Crystal, Symmetry, Case, Functional, Remark, Result
hexagonal Co₃N, -, "biaxial ε∥ = -1.5%, (112̄0) plane", AM05, -, magnetization M 0.60 Bohr magnetons per atom
NaBi2TaO6, R3, -, r²SCAN, -, formation energy from the elements -2.04 eV/atom
Ti₃Mg₂, R3̄m, "biaxial ε∥ = -0.8%, (0001) plane", r²SCAN, -, lowest q = 0 optical phonon frequency ν_opt (minus sign if imaginary) 166.6 cm⁻¹
CrNi₅, Cmmm, -, HSE06, -, mean density of states in a window of roughly ±0.2 eV centred on EF 0.319 states/eV per atom; spin polarisation near the Fermi level -37.39 %; highest spin moment of any atom 3.309 μ_B
SO3, P21/c, +1.5% biaxial strain in the (001) plane, HSE06+D3(BJ), -, computed direct band gap 7.784 eV; E_strain 0.852 meV atom⁻¹; average in-plane stress (tensile positive) 0.686 GPa
inverse perovskite Ca₃SnO, -, -, r2SCAN0, -, computed direct band gap 1.267 eV
Al₂SeS, P2/m, -, HSE06, without LO-TO splitting, top zone-centre optical mode 482 cm⁻¹
AuAl₆Si₂, P6̄2m, -, HISS, doubtful, mean density of states in a window of roughly ±0.2 eV centred on EF 0.277 states/eV per atom
Sn₂SSeTe₂, P3m1, "biaxial ε∥ = +1%, (0001) plane", r2SCAN+D3(BJ), -, computed band gap 0.00 eV
GaGeP, P3m1, -, LDA, -, directionally averaged hole effective mass (harmonic mean) 0.125 m₀
ZnInNO, Pmc21, -, r²SCAN, -, formation energy from the elements -0.81 eV/atom
HgI₃, C2, -, DD-r2SCANH, -, computed band gap 2.95 eV
BaCaAs₂, P6̄m2, +2% [11̄00] uniaxial strain, HSEsol+SOC, -, computed direct band gap 1.092 eV; E_strain 2.404 meV atom⁻¹; uniaxial stress (tension positive) 1.270 GPa
Mg₃Hg₄S₅Se₂, R3m, -, MACE-MPA-0 (machine-learned potential), -, cell volume per atom 26.6 Å³/atom
CaBiO3, R3, -, N12, -, static dielectric constant ε0 18.4
ScAgGa, P-6m2, -, HSE06, -, cell volume per atom 18.7 Å³/atom
Nb₅VMo₂, C2, -4.5% axial strain along [100] at fixed cross-section, r²SCAN, -, lowest q = 0 optical phonon frequency ν_opt (minus sign if imaginary) 158.7 cm⁻¹
15R-SiC, -, "(112̄0)-plane biaxial strain: +1.6%, cell clamped out of plane", MACE-MPA-0 (machine-learned potential), -, lowest q = 0 optical phonon frequency ν_opt (minus sign if imaginary) 155.6 cm⁻¹
LiHfPtAl, F4̄3m, -, PBEsol, -, directionally averaged hole effective mass (harmonic mean) 0.750 m₀; Hill shear modulus 83.38 GPa; isotropic Young's modulus in the Voigt–Reuss–Hill (VRH) scheme 210.2 GPa; elastic stiffness constant C11 216.7 GPa; elastic stiffness constant C12 111.2 GPa
SnPb₃F₄Br₄, Cm, +1.6% axial strain along [010] at fixed cross-section, rev-vdW-DF2, -, computed direct band gap 2.506 eV
CaIrSn, P4/nmm, at 4.5 GPa, HSE06, without LO-TO splitting, top zone-centre optical mode 230 cm⁻¹
CsAuTeSe₂, C2/c, -, PBEsol+D3(BJ), -, formation energy from the elements -0.42 eV/atom
Ti₂Sn₂PtS₁₀, P3̄m1, cell parameters taken from Zr₂Sn₂PtS₁₀, rVV10, without LO-TO splitting, top zone-centre optical mode 338 cm⁻¹
Sn₃SeS₅, P3m1, "biaxial ε∥ = +0.75%, (0001) plane", evGW0@r2SCAN, -, computed band gap 1.93 eV
La₃YSe₆, P3m1, -, HSE06, -, ρ 5.542 g/cm3; mean nearest-neighbour (NN) spacing 2.955 Å; a-axis length 4.759 Å; cell parameter along the c axis 14.96 Å; mean distance between the Se site and its first-shell neighbors 3.196 Å
Ti2Ag, I4/mmm, "+2% uniaxial strain along [100], other dimensions held", LDA, -, computed band gap 0.00 eV
Ba₂Mn₄Pb₃Ge, Amm2, -, PBEsol, not the ground state, average distance from Pb to its 4 nearest neighbors 2.744 Å
TiVB₄, P6/mmm, -, PBEsol+DMFT, -, long-time d-shell moment in the paramagnet (maximum over sites) 0.132 μ_B; largest unscreened (instantaneous) d-shell local moment 1.772 μ_B; quasiparticle mass enhancement 1.159
RbVF₃, Pm3̄m, -, HSE06, -, magnetization M 0.00 Bohr magnetons per atom
ZrPb, Cmcm, -, OFR2, -, mean density of states in a window of roughly ±0.2 eV centred on EF 0.534 states/eV per atom
Sn₂P₂Te₅, P3̄m1, -, PBEsol, doubtful: the gap is so narrow that the bands may be crossed or inverted, computed band gap 0.11 eV
Ag₂Al₂S₃O, Pc, -, MACE-MPA-0 (machine-learned potential), -, transverse sound velocity vt of the polycrystalline aggregate 1.926 km/s; θD from elastic constants 234.1 K